Calculated properties

Q: What does LDA (VWN) give for AlIn2GaN4 (P-42m) (remark: doubtful: it includes the strain energy of another functional's geometry)?
A: The ΔH_mix relative to AlIn3N4 (P-43m) and AlGa3N4 (P-43m) is 28.38 meV/atom.